At the DD-RSH-CAM level, iridium incorporated on the hafnium sublattice (IrHf) in monoclinic HfO₂ (P2₁/c) (remark: spin-orbit coupling matters here, and is left out; less sure for a partly filled d or f shell) shows a (−1/−3) CTL above the VBM of 5.15 eV and a (−1/−3) CTL below the CBM of 1.63 eV.